We ran DFT-LDA on TiGe in Pnma and found that its D(E) averaged from about 0.4 eV below to about 0.4 eV above E_F is 0.457 states/eV per atom. When Pd4Si in Cmmm is calculated with LAK, the D(E) averaged from about 0.4 eV below to about 0.4 eV above E_F is 0.394 states/eV per atom. We ran rSCAN on CuAl in Pm-3m and found that its D(E) averaged from about 0.4 eV below to about 0.4 eV above E_F is 0.300 states/eV per atom. We ran DFT-LDA on ordered InSb0.5As0.5 in P4/mmm (superlattice with 1/1 periodicity) and found that its D(E) averaged from about 0.4 eV below to about 0.4 eV above E_F is 0.569 states/eV per atom. When CoVSe3 in P21/m is calculated with r2SCAN meta-GGA, the D(E) averaged from about 0.4 eV below to about 0.4 eV above E_F is 0.564 states/eV per atom. When PbCu2O3 in Pmmn is calculated with DFT (PBEsol), the D(E) averaged from about 0.4 eV below to about 0.4 eV above E_F is 0.332 states/eV per atom, the G_VRH is 20.99 GPa, the Young's modulus E in the Hill approximation is 56.04 GPa, the highest Γ-point phonon frequency of the simulation cell is 603.1 cm⁻¹, the Voigt-Reuss-Hill Poisson ratio ν_VRH is 0.335 and the v_L (polycrystal) is 3.337 km s⁻¹. We ran DFT-LDA on silver indium disulfide in R-3m (remark: doubtful: the average over energy may be far from the value at the Fermi level itself, and can even change the other way) and found that its D(E) averaged from about 0.4 eV below to about 0.4 eV above E_F is 0.261 states/eV per atom. We ran v2-sregTM on osbornite (titanium(III) nitride) and found that its D(E) averaged from about 0.4 eV below to about 0.4 eV above E_F is 0.421 states/eV per atom. When BaSrGa6Al2 in Pmn21 (superlattice with 2/2 periodicity) is calculated with DFT (PBEsol), the D(E) averaged from about 0.4 eV below to about 0.4 eV above E_F is 0.278 states/eV per atom. When Nb2NiPt in P2/m (superlattice with 2/2 periodicity) is calculated with r2SCAN meta-GGA, the D(E) averaged from about 0.4 eV below to about 0.4 eV above E_F is 0.890 states/eV per atom. When VPt4 in I4/m is calculated with optB86b-vdW, the D(E) averaged from about 0.4 eV below to about 0.4 eV above E_F is 1.158 states/eV per atom. We ran DFT (PBEsol) on Hf2Zr2RuRh3 in Amm2 (superlattice with 1/1 periodicity) and found that its D(E) averaged from about 0.4 eV below to about 0.4 eV above E_F is 0.486 states/eV per atom.